{"compound": "1T-PdTe₂", "method": "r2SCAN+rVV10", "E_form [eV/atom]": -0.35, "observed": "formation enthalpy -0.2617 eV/atom (298.15 K, solution calorimetry)"}
{"compound": "Cu₀.₃₃₃Ag₂.₆₆₇AsS₄", "space_group": "Pmn2₁", "system": "configurationally random alloy", "method": "DFT-r2SCAN", "E_form [eV/atom]": -0.16}
{"compound": "BaZr₀.₇₅Nb₀.₂₅O₃", "space_group": "Pm3̄m", "system": "configurationally random alloy", "method": "DFT-r2SCAN", "E_form [eV/atom]": -3.46}
{"compound": "Lu₂Ru₀.₂₅Sn₁.₇₅O₇", "space_group": "Fd3̄m", "system": "configurationally random alloy", "method": "DFT-r2SCAN", "E_form [eV/atom]": -2.74}
{"compound": "CuNb₂S₄", "space_group": "P3m1", "method": "r2SCAN+rVV10", "E_form [eV/atom]": -1.11}
{"compound": "Ga₀.₈₆₇As₀.₁₃₃P", "space_group": "F4̄3m", "system": "configurationally random alloy", "method": "DFT-r2SCAN", "remark": "The cell didn't keep the structure that is given, since it was strained by 5%, so its values are those of a distorted form", "E_form [eV/atom]": -0.35}
{"compound": "Ti₆SiN₄", "space_group": "Cmcm", "method": "DFT-r2SCAN", "E_form [eV/atom]": -1.62}
{"compound": "Pt₀.₅Pd₀.₅Ge", "space_group": "Pnma", "system": "configurationally random alloy", "method": "DFT-r2SCAN", "E_form [eV/atom]": -0.46}
{"compound": "Ba6PdP", "space_group": "C2/m", "method": "r2SCAN+rVV10", "E_form [eV/atom]": -0.49}
{"compound": "MnF₅", "space_group": "Pnma", "method": "r2SCAN+rVV10", "E_form [eV/atom]": -2.17}
{"compound": "Bi1.5Cr0.5S3", "space_group": "P1", "system": "random alloy", "method": "r2SCAN+rVV10", "remark": "The cell didn't keep the structure that is given, since its atoms moved up to 1.3 Å from their sites, so its values are those of a distorted form", "E_form [eV/atom]": -0.52}
{"compound": "TlOsO3", "space_group": "R-3", "method": "r2SCAN+rVV10", "E_form [eV/atom]": -1.04}
{"compound": "Te0.933S0.067", "space_group": "P3121", "system": "random alloy", "method": "r2SCAN+rVV10", "E_form [eV/atom]": 0.01}
{"compound": "Sn₀.₆₁₉Mo₀.₃₈₁S₂", "space_group": "P3̄m1", "system": "configurationally random alloy", "method": "r2SCAN+rVV10", "E_form [eV/atom]": -0.55}
{"compound": "β-Li₃TaO₄", "space_group": "C2/c", "method": "DFT-r2SCAN", "E_form [eV/atom]": -2.71}
{"compound": "PdZr₂Se₆", "space_group": "C2/m", "method": "r2SCAN+rVV10", "E_form [eV/atom]": -1.03}
{"compound": "CoHfCl6", "space_group": "C2/c", "method": "r2SCAN+U+rVV10", "E_form [eV/atom]": -1.70}
{"compound": "GaSe₀.₇₅S₀.₂₅", "space_group": "P6₃/mmc", "system": "configurationally random alloy", "method": "r2SCAN+rVV10", "E_form [eV/atom]": -0.70}
{"compound": "Ni3P", "space_group": "I-4", "method": "DFT-r2SCAN", "E_form [eV/atom]": -0.44, "observed": "formation enthalpy -220 kJ/mol, or -0.57 eV/atom"}
{"compound": "In₀.₂₃₃La₀.₇₆₇Te", "space_group": "Fm3̄m", "system": "configurationally random alloy", "method": "r2SCAN+rVV10", "E_form [eV/atom]": -1.54}
{"compound": "Ag₉GaS₆", "space_group": "P1", "method": "DFT-r2SCAN", "E_form [eV/atom]": -0.25, "observed": "Ag9GaS6 (phase not stated): formation enthalpy -393.9 kJ/mol, or -0.2552 eV/atom (298 K, EMF)"}
{"compound": "Sb1.75Rh0.25Se3", "space_group": "P1", "system": "random alloy", "method": "r2SCAN+rVV10", "remark": "The cell didn't keep the structure that is given, since its atoms moved up to 1.3 Å from their sites, so its values are those of a distorted form", "E_form [eV/atom]": -0.28}
{"compound": "Sr₂Mn₃Sb₂O₂", "space_group": "I4/mmm", "method": "DFT-r2SCAN", "E_form [eV/atom]": -1.50}
{"compound": "YPd", "space_group": "Cmcm", "method": "DFT-r2SCAN", "E_form [eV/atom]": -0.92, "observed": "YPd (phase not stated): formation enthalpy -190 kJ/mol (298 K, high temperature calorimetry)"}
{"compound": "BaCr(PO₄)₂", "space_group": "C2/m", "method": "DFT-r2SCAN", "E_form [eV/atom]": -2.63}
{"compound": "Y₀.₅Sr₀.₅B₆", "space_group": "Pm3̄m", "system": "configurationally random alloy", "method": "DFT-r2SCAN", "E_form [eV/atom]": -0.50}
{"compound": "W₀.₉₄₉Te₀.₀₅₁S₂", "space_group": "R3m", "system": "configurationally random alloy", "method": "r2SCAN+rVV10", "remark": "The semilocal gap was 0.05 eV narrower at other k-points than at the end members' valleys, so the gap is too wide by about that", "E_form [eV/atom]": -0.81}
{"compound": "ordered Hf₀.₈₇₅Zr₀.₁₂₅O₂", "space_group": "I4̄m2", "method": "DFT-r2SCAN", "E_form [eV/atom]": -3.75}
{"compound": "Hf₀.₂₃₃Zr₀.₇₆₇S₃", "space_group": "P2₁/m", "system": "configurationally random alloy", "method": "r2SCAN+rVV10", "E_form [eV/atom]": -1.43}
{"compound": "ZnAl₂GeN₄", "space_group": "I4̄2m", "method": "DFT-r2SCAN", "E_form [eV/atom]": -0.97}
{"compound": "spinel MnCr₂S₄", "method": "DFT-r2SCAN", "E_form [eV/atom]": -1.11}
{"compound": "SrBiS₂F", "space_group": "P4/nmm", "method": "r2SCAN+rVV10", "E_form [eV/atom]": -2.03}